DFT results

cubic TiMnPtAl (space group F$\bar{4}$3m), (110) surface plane, 8.5 Å slab by HISS → electron affinity 4.3 eV
CaB2C2 (space group I4/mcm), (100) surface, 8.0 Å film by LDA → ionization potential 5.3 eV
trigonal TaMoSe$_2$Te$_2$ (space group P3m1), neutral Mo vacancy (next to 6 Te), 36-atom host supercell by rVV10 → density of states within about 0.4 eV of the Fermi level 0.658 states/eV per atom, spin polarisation near the Fermi level -0.88 %
monoclinic Bi$_2$In$_3$SbTe$_9$ (space group Cm) by HISS+SOC → calculated band gap 0.3 eV
Sr3Au2Ge2 (space group C2/m) by optPBE-vdW → density of states within about 0.2 eV of the Fermi level 0.490 states/eV per atom
monoclinic Cd$_4$I$_5$Br$_3$ (space group Pm) by rVV10 (remark: doubtful: it relaxed to a cell whose proportions differ from the given one's by over 8%) → volume 34 Å³/atom
monoclinic ZrSn$_3$S$_4$Se$_4$ (space group C2/m), substitutional Br on the S site (next to 2 Sn and 1 Zr), on 1 of 8 sublattice sites by PBEsol → density of states within about 0.4 eV of the Fermi level 0.208 states/eV per atom
hexagonal Ti$_2$WMoTe$_8$ (space group P$\bar{6}$m2), neutral Ti vacancy, 48-atom simulation cell, with respect to the elemental phases by MACE-MPA-0 (machine-learned potential) (remark: doubtful: it includes the strain energy of another functional's geometry) → formation energy 2.9 eV
monoclinic Pt$_2$AgSe$_4$ (space group P2/m), neutral Pt vacancy (site 2 of 3), 28-atom simulation cell, with respect to the elemental phases by PET-OMat-S (machine-learned potential) → formation energy 1.7 eV
GdPtSi, thin film exposing the (110) face, ≈7 Å thick, Pt → Ni substitution at the outermost Pt sites by r²SCAN → density of states within about 0.2 eV of the Fermi level 0.612 states/eV per atom, spin polarisation near the Fermi level 11.45 %, largest spin moment on one atom 6.869 μB
AcAt3, (0001) film, about 12 Å thick, with I for the outermost At by PBEsol → electron affinity 3.2 eV
rhombohedral MgLa$_2$VO$_6$ (space group R$\bar{3}$), (11$\bar{2}$0) surface plane, 5.5 Å slab by r²SCAN (remark: doubtful: the result may have an error that comes from the set-up or the analysis) → largest spin moment on one atom 0.765 μB
monoclinic InAl$_2$Sb$_3$ (space group C2), (100) surface plane, 20.0 Å slab by PBEsol+D3 → electron affinity 3.9 eV
Fe9Ge (space group C2/m), (010) surface, 4.0 Å film by r²SCAN → magnetic moment 2.6 μB/atom
cubic V$_2$WFe (space group Fm$\bar{3}$m) by LDA → density of states within about 0.2 eV of the Fermi level 0.673 states/eV per atom, mean Fermi velocity 2.457 10⁵ m/s
rhombohedral Bi$_3$Se$_4$ (space group R$\bar{3}$m), substitutional Ti on the Bi site (site 1 of 2), on 1 of 12 sublattice sites by r²SCAN+D3(BJ) → density of states within about 0.4 eV of the Fermi level 0.464 states/eV per atom, spin polarisation near the Fermi level 20.57 %, net spin moment of the cell 1.881 μB, largest spin moment on one atom 1.336 μB